With r2SCAN, we obtain for LBO (LiB3O5) (space group Pna21) a stiffness matrix element C11 of 113 GPa, a stiffness matrix element C12 of 41.4 GPa, a stiffness matrix element C13 of 75.7 GPa, a stiffness matrix element C22 of 191 GPa, a stiffness matrix element C23 of 74.3 GPa and a stiffness matrix element C33 of 122 GPa.
Calculations on Sn2Zn2BaO7 (space group #139) with r2SCAN yield a stiffness matrix element C11 of 256 GPa, a stiffness matrix element C12 of 140 GPa, a stiffness matrix element C13 of 111 GPa, a stiffness matrix element C33 of 236 GPa, a stiffness matrix element C44 of 85.0 GPa and a stiffness matrix element C66 of 91.0 GPa.
With r2SCAN, we obtain for Ga2CuMg (space group #63) a stiffness matrix element C11 of 159 GPa, a stiffness matrix element C12 of 34.5 GPa, a stiffness matrix element C13 of 64.9 GPa, a stiffness matrix element C22 of 160 GPa, a stiffness matrix element C23 of 57.5 GPa and a stiffness matrix element C33 of 129 GPa.
Calculations on GdSO5H (space group #14) with r2SCAN yield a stiffness matrix element C11 of 157 GPa, a stiffness matrix element C12 of 51.3 GPa, a stiffness matrix element C13 of 87.2 GPa, a stiffness matrix element C22 of 175 GPa, a stiffness matrix element C23 of 72.5 GPa and a stiffness matrix element C33 of 95.2 GPa.
Calculations on C8H7BaNO5 (space group #2) with r2SCAN+rVV10 yield a stiffness matrix element C44 of 20.2 GPa, a stiffness matrix element C55 of 8.8 GPa, a stiffness matrix element C66 of 10.6 GPa, a stiffness matrix element C14 of -0.9 GPa, a stiffness matrix element C15 of 0.9 GPa and a stiffness matrix element C16 of -1.8 GPa.
Calculations on D023 Al3Hf (space group #139) with r2SCAN yield a stiffness matrix element C11 of 224 GPa, a stiffness matrix element C12 of 72.2 GPa, a stiffness matrix element C13 of 54.4 GPa, a stiffness matrix element C33 of 219 GPa, a stiffness matrix element C44 of 91.3 GPa and a stiffness matrix element C66 of 111 GPa.
Calculations on TaRu2Zn (space group P4/mmm) with r2SCAN yield a stiffness matrix element C11 of 399 GPa, a stiffness matrix element C12 of 177 GPa, a stiffness matrix element C13 of 166 GPa, a stiffness matrix element C33 of 354 GPa, a stiffness matrix element C44 of 92.4 GPa and a stiffness matrix element C66 of 134 GPa.
With r2SCAN+rVV10, we obtain for C4H7CdIN2OS2 (space group #14) a stiffness matrix element C11 of 22.1 GPa, a stiffness matrix element C12 of 11.1 GPa, a stiffness matrix element C13 of 9.1 GPa, a stiffness matrix element C22 of 26.8 GPa, a stiffness matrix element C23 of 9.6 GPa and a stiffness matrix element C33 of 21.4 GPa.
With r2SCAN+rVV10, we obtain for Fe2Cs3S4 (space group #62) a stiffness matrix element C11 of 42.9 GPa, a stiffness matrix element C12 of 16.2 GPa, a stiffness matrix element C13 of 14.2 GPa, a stiffness matrix element C22 of 50.5 GPa, a stiffness matrix element C23 of 16.9 GPa and a stiffness matrix element C33 of 44.0 GPa.
Calculations on Heusler SnTiPd2 with r2SCAN (remark: elastically unstable) yield a stiffness matrix element C11 of 150 GPa, a stiffness matrix element C12 of 169 GPa and a stiffness matrix element C44 of 71.6 GPa.
With r2SCAN+rVV10, we obtain for V2PbO6 (space group #12) a stiffness matrix element C11 of 62.5 GPa, a stiffness matrix element C12 of 51.7 GPa, a stiffness matrix element C13 of 21.5 GPa, a stiffness matrix element C22 of 200 GPa, a stiffness matrix element C23 of 30.6 GPa and a stiffness matrix element C33 of 82.4 GPa.
With r2SCAN+rVV10, we obtain for SnAg2Te3 (space group #36) a stiffness matrix element C11 of 60.3 GPa, a stiffness matrix element C12 of 35.8 GPa, a stiffness matrix element C13 of 31.4 GPa, a stiffness matrix element C22 of 59.4 GPa, a stiffness matrix element C23 of 31.1 GPa and a stiffness matrix element C33 of 72.7 GPa.
With r2SCAN, we obtain for V2Mo13 (space group P-1) a stiffness matrix element C11 of 438 GPa, a stiffness matrix element C12 of 169 GPa, a stiffness matrix element C13 of 183 GPa, a stiffness matrix element C22 of 430 GPa, a stiffness matrix element C23 of 192 GPa and a stiffness matrix element C33 of 415 GPa.
Calculations on N2H8Mo4O13 (space group #2) with r2SCAN+rVV10 yield a stiffness matrix element C24 of 2.2 GPa, a stiffness matrix element C25 of 2.2 GPa, a stiffness matrix element C26 of -15.0 GPa, a stiffness matrix element C34 of -3.8 GPa, a stiffness matrix element C35 of 0.9 GPa and a stiffness matrix element C36 of -1.8 GPa.
With r2SCAN+rVV10, we obtain for C9H15GdO12 (space group #9) a stiffness matrix element C46 of 21.4 GPa.
Calculations on Pb4Ni3La4 (space group #146) with r2SCAN yield a stiffness matrix element C15 of -4.5 GPa.
With r2SCAN, we obtain for Ca2CoAl4Ge2 (space group I4/mmm) a stiffness matrix element C11 of 155 GPa, a stiffness matrix element C12 of 50.9 GPa, a stiffness matrix element C13 of 36.7 GPa, a stiffness matrix element C33 of 123 GPa, a stiffness matrix element C44 of 49.7 GPa and a stiffness matrix element C66 of 68.9 GPa.
With r2SCAN, we obtain for TiPd3Al (space group Cmcm) a stiffness matrix element C44 of 74.2 GPa, a stiffness matrix element C55 of 5.4 GPa and a stiffness matrix element C66 of 71.3 GPa.
With r2SCAN, we obtain for AlZnRhHf (space group #216) a stiffness matrix element C11 of 182 GPa, a stiffness matrix element C12 of 153 GPa and a stiffness matrix element C44 of 73.9 GPa.
With r2SCAN, we obtain for Mo3WB4 (space group #44) a stiffness matrix element C11 of 586 GPa, a stiffness matrix element C12 of 211 GPa, a stiffness matrix element C13 of 204 GPa, a stiffness matrix element C22 of 586 GPa, a stiffness matrix element C23 of 210 GPa and a stiffness matrix element C33 of 586 GPa.
With r2SCAN, we obtain for Zn4PtY5 (space group #123) a stiffness matrix element C11 of 117 GPa, a stiffness matrix element C12 of 55.1 GPa, a stiffness matrix element C13 of 52.5 GPa, a stiffness matrix element C33 of 105 GPa, a stiffness matrix element C44 of 46.0 GPa and a stiffness matrix element C66 of 47.7 GPa.
With r2SCAN, we obtain for HfCu2Te2Se (space group #12) a stiffness matrix element C11 of 98.7 GPa, a stiffness matrix element C12 of 28.8 GPa, a stiffness matrix element C13 of 27.5 GPa, a stiffness matrix element C22 of 107 GPa, a stiffness matrix element C23 of 30.7 GPa and a stiffness matrix element C33 of 71.2 GPa.
With r2SCAN, we obtain for BiTa7O19 (space group P6322) (remark: elastically unstable) a stiffness matrix element C11 of 246 GPa, a stiffness matrix element C12 of 277 GPa, a stiffness matrix element C13 of 103 GPa, a stiffness matrix element C33 of 394 GPa and a stiffness matrix element C44 of 74.7 GPa.
With r2SCAN, we obtain for hexagonal tungsten bronze-type AlF3 a stiffness matrix element C44 of 49.6 GPa, a stiffness matrix element C55 of 49.0 GPa and a stiffness matrix element C66 of 75.6 GPa.
With r2SCAN, we obtain for Ni6MgLa12 (space group #204) a stiffness matrix element C11 of 61.5 GPa, a stiffness matrix element C12 of 24.6 GPa and a stiffness matrix element C44 of 11.4 GPa.
Calculations on MnPrSi2 (space group #63) with r2SCAN yield a stiffness matrix element C11 of 149 GPa, a stiffness matrix element C12 of 45.2 GPa, a stiffness matrix element C13 of 39.3 GPa, a stiffness matrix element C22 of 180 GPa, a stiffness matrix element C23 of 58.9 GPa and a stiffness matrix element C33 of 142 GPa.
With r2SCAN, we obtain for ZnBi2S4 (space group #12) a stiffness matrix element C46 of -4.1 GPa.
Calculations on C13H10Cl2O3S (space group #2) with r2SCAN+rVV10 yield a stiffness matrix element C11 of 21.2 GPa, a stiffness matrix element C12 of 8.5 GPa, a stiffness matrix element C13 of 10.2 GPa, a stiffness matrix element C22 of 23.1 GPa, a stiffness matrix element C23 of 9.2 GPa and a stiffness matrix element C33 of 15.3 GPa.
Calculations on MgSc2Sb2 (space group #127) with r2SCAN yield a stiffness matrix element C11 of 107 GPa, a stiffness matrix element C12 of 43.8 GPa, a stiffness matrix element C13 of 46.1 GPa, a stiffness matrix element C33 of 136 GPa, a stiffness matrix element C44 of 41.4 GPa and a stiffness matrix element C66 of 42.0 GPa.
Calculations on NiCu3F6 (space group #2) with r2SCAN+U yield a stiffness matrix element C11 of 39.0 GPa, a stiffness matrix element C12 of 42.0 GPa, a stiffness matrix element C13 of 39.9 GPa, a stiffness matrix element C22 of 90.3 GPa, a stiffness matrix element C23 of 58.0 GPa and a stiffness matrix element C33 of 121 GPa.
Calculations on In6Pt4Sr (space group #121) with r2SCAN yield a stiffness matrix element C11 of 175 GPa, a stiffness matrix element C12 of 54.0 GPa, a stiffness matrix element C13 of 68.6 GPa, a stiffness matrix element C33 of 183 GPa, a stiffness matrix element C44 of 46.7 GPa and a stiffness matrix element C66 of 34.2 GPa.
With r2SCAN, we obtain for o-Cu5CsS3 a stiffness matrix element C44 of 10.6 GPa, a stiffness matrix element C55 of 9.5 GPa and a stiffness matrix element C66 of 21.9 GPa.